First-principles data

We ran r2SCAN-D4//ωB97X-D3(BJ) on H atom elimination from HfH₃Cl upon gas-phase electron capture to leave the HfH₂Cl⁻ anion (remark: not checked against measurements) and found that its thermochemical threshold at 0 K is 2.46 eV.
When the reaction Ti(CH3C(CH2)CH3)(CH3)Cl2* → Ti(CH3)Cl2* + CH3C(CH2)CH3* on Al-terminated γ-TiAl(110) is calculated with harmonic transition-state theory on RPBE//rev-vdW-DF2 (remark: may include the slab's own magnetism; no saddle, as the path falls straight to the products), the log10 k_b (s⁻¹ per site, unit coverages) at 300 °C is 6.0.
We ran r2SCAN+rVV10 + SOC on a single Cl atom adsorbed on a suspended 2H-MoSe₂ monolayer (remark: such values missed their lab check) and found that its transition level ε(+/0) measured from the VBM is -0.10 eV, its donor ionization energy (+/0) is 1.56 eV, its absolute (+1/0) transition level (vacuum level = 0) is -5.58 eV, its acceptor ionization energy (0/−) is 0.64 eV, its transition level ε(0/−) measured down from the CBM is 0.82 eV and its absolute (0/-1) transition level (vacuum level = 0) is -4.84 eV.
We ran ωB97M-V//ωB97X-D3(BJ) on gaseous CH3OCH2CH2 (remark: not checked against measurements) and found that its adiabatic electron affinity (anion is a weakly bound complex of fragments) is 1.06 eV.
When the reaction Cl* + SiH3* → SiH3Cl (ligand's removal by a reducing agent's fragment; following SiH3Cl → SiH3* + Cl*; the grafted Si is bonded to three Ru of the surface) on Ru(0001) surface, no adsorbates or surface termination groups (1.01 nm² simulation cell) is calculated with rev-vdW-DF2//r2SCAN+rVV10 (remark: not checked against measurements; a higher saddle may lie on the way; other bonds change too), the ΔE‡_overall, largest rise from any state to a subsequent one, desorption step included is 3.71 eV.
When the reaction O-H* + O-AlCl2* → (O)2AlCl* + HCl (later ligand exchange; following O-H* + AlCl3 → O-AlCl2* + HCl; the grafted Al is bonded to one O and one OH of the surface) on amorphous SiO₂ with 4.1 OH/nm² (1.45 nm² simulation cell) is calculated with rev-vdW-DF2//r2SCAN+rVV10 (remark: r2SCAN+rVV10 missed its lab check on barriers; one patch of a glass that a learned potential made), the energy barrier is 1.26 eV.
When an isolated pair of neutral Y and W atoms (lowest electronic state found, relative to the separate atoms) is calculated with scalar-relativistic r2SCAN (remark: not checked against measurements; lacks spin-orbit coupling, which matters here), the pair interaction energy at an interatomic distance of 1.1 Å is 138.2 eV, the pair interaction energy at an interatomic distance of 1.2 Å is 86.58 eV, the pair interaction energy at an interatomic distance of 1.3 Å is 53.97 eV, the pair interaction energy at an interatomic distance of 1.4 Å is 32.87 eV, the pair interaction energy at an interatomic distance of 1.5 Å is 19.42 eV and the pair interaction energy at an interatomic distance of 1.6 Å is 10.97 eV.
When an O atom (neighbours Zn at 1.96 Å (which has 4 O), Zn at 2.01 Å (4 O), In at 2.09 Å (4 O), In at 2.35 Å (5 O); 2.66 Å from the defect) at an O vacancy (charge +1; the missing O was bonded to 2 In and 2 Zn; nearest metals In at 2.0 Å, Zn at 2.1 Å, In at 2.2 Å, Zn at 2.9 Å and Zn at 3.5 Å) in a-In-Zn-O (cation ratio In:Zn = 1:2) is calculated with r2SCAN meta-GGA (remark: not checked against measurements; a learned potential made the glass; it may ionize in a larger cell; this form is never the stable one in HSE06), the ¹⁷O Fermi contact term is -50.7 MHz, the principal ¹⁷O hyperfine coupling constant of smallest magnitude is -44.0 MHz, the intermediate-magnitude principal component of the oxygen-17 hyperfine interaction is -44.3 MHz and the principal ¹⁷O HFCC (largest in magnitude) is -63.9 MHz.
When a surface N atom (bonded to H and 3 Ga; level with the adsorbate-free surface's top heavy atom) beside reacted EtSH (split into C2H5S (on Ga) and H (on N)) on pristine GaN(101̄0) (surface coverage 1.01 nm⁻²) is calculated with PBEsol ΔSCF on r2SCAN+rVV10 geometries (remark: its lab check passed, but had no case like this; other products may be lower), the N 1s XPS binding energy referred to the vacuum level of the surface before adsorption and calibrated to a single measured peak is 402.72 eV and the E_B(N 1s) − E_B(substrate N 1s) is 0.64 eV.
We ran B2GP-PLYP-D3(BJ)//ωB97X-D3(BJ) on gaseous IrCl3 (name: iridium trichloride) (remark: not checked against measurements; a ground state's spin is unsure) and found that its adiabatic ionisation potential (AIP) is 9.26 eV, its adiabatic electron affinity is 3.36 eV and its VDE (anion) is 3.61 eV.
When a Cl atom (bonded to Al) of intact adsorbed AlMeCl2 on adsorbate-free Ir (111) facet (surface coverage 0.98 nm⁻²) is calculated with r2SCAN ΔSCF on r2SCAN+rVV10 geometries (remark: its lab check passed, but had no case like this), the Cl 2p3/2 binding energy (referenced to the Fermi level, calibrated to one measured line) is 198.28 eV.
We ran r2SCAN molecular dynamics on one impact of a neutral 12 eV He atom on pristine Si(100) in the p(2×2) asymmetric-dimer structure (incidence: normal, impact parameters: 1.79 Å (first-layer Si) and 0.84 Å (Si, 1.4 Å deep), slab temperature: 0 K, depth origin: topmost host atom, positive downward) (remark: one trajectory, not a mean) and found that its potential energy change at 0.5 fs is 0.07 eV, its potential energy change at 3.3 fs is 0.27 eV, its potential energy change at 6 fs is 0.83 eV, its potential energy change at 8.9 fs is 1.93 eV, its potential energy change at 11.9 fs is 3.21 eV and its potential energy change at 15.2 fs is 4.48 eV.
When the gas-phase abstraction Pt(CH3)2(cod) + CH3 → Pt(CH2)(CH3)(cod) + CH4 (cod: 1,5-cyclooctadiene) is calculated with transition-state theory with Eckart tunneling on ωB97M-V//ωB97X-D3(BJ) (remark: not checked against measurements), the log₁₀ reaction probability per collision (100 °C, high-pressure limit) is -9.3, the log₁₀ reaction probability per collision (200 °C, high-pressure limit) is -8.4, the log₁₀ reaction probability per collision (300 °C, high-pressure limit) is -7.7 and the log₁₀ reaction probability per collision (400 °C, high-pressure limit) is -7.2.
We ran a collision-limit estimate on PBE0-D3(BJ) on the gas-phase reaction AsH2(NEtMe) → AsH2 + NEtMe (remark: not checked against measurements) and found that its upper limit of log10 k∞ (k∞ in s⁻¹) at 200 °C is -4.3, its upper limit of log10 k∞ (k∞ in s⁻¹) at 300 °C is -0.3 and its upper limit of log10 k∞ (k∞ in s⁻¹) at 400 °C is 2.5.
We ran r2SCAN + transition-state theory with r2SCAN vibrations on AlZr (No. 63) (0.2 at% Al above stoichiometry) (remark: this method missed its lab check on diffusion in compounds; a lower path may exist) and found that its E_a of Zr net-transport diffusivity (not tracer) at 300 °C, ∥ c is 3.74 eV, its base-10 logarithm of the net-transport diffusion coefficient of zirconium along [001], as distinct from its tracer value, in cm²/s at 100 °C is -53.7, its base-10 logarithm of the net-transport diffusion coefficient of zirconium along [001], as distinct from its tracer value, in cm²/s at 300 °C is -36.4, its base-10 logarithm of the net-transport diffusion coefficient of zirconium along [001], as distinct from its tracer value, in cm²/s at 400 °C is -31.4, its Arrhenius pre-exponential term for net Zr transport diffusivity along [001], not tracer diffusivity is 0.0003 cm²/s and its ΔV* for Zr diffusion ∥ c (net transport, not tracer) is 0.94 atomic volumes.
We ran r2SCAN meta-GGA on Ga on Si's site in 4H-SiC (P63mc) (in its lowest form at each charge) (remark: not checked against measurements) and found that its lowest principal value of the force dipole tensor at defect charge q = -1, Fermi level at the top of the valence band (positive when it dilates the crystal) is 4.8 eV, its middle of the three eigenvalues of the elastic dipole P, charge state q = -1, Fermi level pinned at the VBM, P > 0 for expansion is 4.8 eV and its largest elastic dipole eigenvalue at charge -1, Fermi energy at the valence-band maximum (positive if the lattice expands) is 8.9 eV.